Simulation summary

Calculations on TaBiSr2O6 [#14] with r2SCAN+rVV10 yield a crystallographic density D_x of 7.55 g/cm³, an energy relative to competing phases of 25 meV atom⁻¹ and a cohesive energy E_c of 6.02 eV atom⁻¹.
With r2SCAN, we obtain for Ca2Mn2Si2C [C2/m] a crystallographic density D_x of 3.57 g/cm³, an energy relative to competing phases of 69 meV atom⁻¹, a cohesive energy E_c of 4.32 eV atom⁻¹ and a total DOS at the Fermi energy of 0.19 per eV per atom.
With r2SCAN+rVV10, we obtain for Ti3Cu3I14 [#1] a crystallographic density D_x of 5.01 g/cm³, an energy relative to competing phases of 42 meV atom⁻¹ and a cohesive energy E_c of 3.00 eV atom⁻¹.
With r2SCAN+rVV10, we obtain for TiBaSe3 [#36] a crystallographic density D_x of 5.43 g/cm³, an energy relative to competing phases of -5 meV atom⁻¹ and a cohesive energy E_c of 4.83 eV atom⁻¹.
Calculations on Pt2Ni3Co3 [#166] with PBE yield a crystallographic density D_x of 12.58 g/cm³, an energy relative to competing phases of 18 meV atom⁻¹, a cohesive energy E_c of 5.11 eV atom⁻¹ and a total DOS at the Fermi energy of 1.02 per eV per atom.
Measurements on TiBaO3 (P4mm) find a density of 6 g/cm³ (300 K). With r2SCAN, we obtain for TiBaO3 [#20] a crystallographic density D_x of 5.81 g/cm³, an energy relative to competing phases of 6 meV atom⁻¹ and a cohesive energy E_c of 6.45 eV atom⁻¹.
Experimentally, SnSe (Pnma) has a cohesive energy of 619 kJ/mol (heats of formation). Experimentally, SnSe (orthorhombic distorted rock salt, Pnma) has a density of 6.18 g/cm³ (300 K). Calculations on SnSe [#129] with PBE yield a crystallographic density D_x of 5.55 g/cm³, an energy relative to competing phases of 144 meV atom⁻¹ and a cohesive energy E_c of 3.19 eV atom⁻¹.
With r2SCAN+rVV10, we obtain for Be2Mn2CsAs3 [#51] a crystallographic density D_x of 4.82 g/cm³, an energy relative to competing phases of 31 meV atom⁻¹ and a cohesive energy E_c of 3.52 eV atom⁻¹.
In the lab, PtLi2F6 (Na2SnF6 type, P21/c) shows a density of 5.41 g/cm³ (X-ray). Calculations on PtLi2F6 [#162] with r2SCAN+rVV10 yield a crystallographic density D_x of 5.28 g/cm³, an energy relative to competing phases of 65 meV atom⁻¹ and a cohesive energy E_c of 3.94 eV atom⁻¹.
With r2SCAN, we obtain for Y4AsP3 [C2/m] a crystallographic density D_x of 4.65 g/cm³, an energy relative to competing phases of 3 meV atom⁻¹, a cohesive energy E_c of 5.54 eV atom⁻¹ and a total DOS at the Fermi energy of 0.07 per eV per atom.
With r2SCAN, we obtain for Sc2SeS2 [#71] a crystallographic density D_x of 3.39 g/cm³, an energy relative to competing phases of 13 meV atom⁻¹ and a cohesive energy E_c of 5.41 eV atom⁻¹.
Calculations on Cr4FeCoS8 [#216] with r2SCAN yield a crystallographic density D_x of 3.93 g/cm³ and a cohesive energy E_c of 4.29 eV atom⁻¹.
With r2SCAN, we obtain for AuCs3F4 [#221] a crystallographic density D_x of 5.76 g/cm³, an energy relative to competing phases of 312 meV atom⁻¹ and a cohesive energy E_c of 3.21 eV atom⁻¹.
With r2SCAN+rVV10, we obtain for CdAu2O2 [I41/amd] a crystallographic density D_x of 11.18 g/cm³, an energy relative to competing phases of 309 meV atom⁻¹ and a cohesive energy E_c of 3.27 eV atom⁻¹.
Calculations on Ca5Sr2N10 [#12] (non-spin-polarized) with r2SCAN yield a crystallographic density D_x of 3.10 g/cm³, a cohesive energy E_c of 4.32 eV atom⁻¹ and a total DOS at the Fermi energy of 0.39 per eV per atom.
With PBE, we obtain for KNa5O3 [P3m1] a crystallographic density D_x of 2.27 g/cm³ and a cohesive energy E_c of 2.88 eV atom⁻¹.
Measurements on PbAs2O6 (P-31m) find a density of 6.42 g/cm³ (288 K, specific gravity 15/15 C, crystalline salt). With r2SCAN+rVV10, we obtain for PbAs2O6 [#162] a crystallographic density D_x of 6.64 g/cm³, an energy relative to competing phases of -75 meV atom⁻¹ and a cohesive energy E_c of 4.38 eV atom⁻¹.
Calculations on RbCr(CO3)2 [R-3] with r2SCAN yield a crystallographic density D_x of 3.34 g/cm³ and a cohesive energy E_c of 5.51 eV atom⁻¹.
With r2SCAN+rVV10, we obtain for ordered BaAs0.5P2.5 [#8] a crystallographic density D_x of 4.16 g/cm³, an energy relative to competing phases of 25 meV atom⁻¹ and a cohesive energy E_c of 3.97 eV atom⁻¹.
Calculations on Li2La2Sb3As [P4mm] with r2SCAN+rVV10 yield a crystallographic density D_x of 6.04 g/cm³, an energy relative to competing phases of 8 meV atom⁻¹, a cohesive energy E_c of 4.00 eV atom⁻¹ and a total DOS at the Fermi energy of 0.16 per eV per atom.
Calculations on CrXeF6 [#14] with r2SCAN+U+rVV10 yield a crystallographic density D_x of 3.79 g/cm³ and an energy relative to competing phases of 3 meV atom⁻¹.
With r2SCAN, we obtain for HfHgNa2F8 [#16] a crystallographic density D_x of 6.14 g/cm³ and a cohesive energy E_c of 4.45 eV atom⁻¹.
With r2SCAN, we obtain for MgSrSiO4 [#19] a crystallographic density D_x of 3.92 g/cm³, an energy relative to competing phases of 57 meV atom⁻¹ and a cohesive energy E_c of 5.94 eV atom⁻¹.
With r2SCAN, we obtain for Ba4LiSbSe3 [#194] a crystallographic density D_x of 4.80 g/cm³, an energy relative to competing phases of 6 meV atom⁻¹ and a cohesive energy E_c of 4.18 eV atom⁻¹.